Calculated properties

We ran r2SCAN on L12 Ag<sub>3</sub>Au and found that its ε<sub>2</sub>^inter(0.5 eV) is 28, its ε<sub>2</sub>^inter(0.75 eV) is 34, its ε<sub>2</sub>^inter(1 eV) is 8.5, its ε<sub>2</sub>^inter(1.25 eV) is 3.5, its ε<sub>2</sub>^inter(1.5 eV) is 1.9 and its ε<sub>2</sub>^inter(2 eV) is 0.75.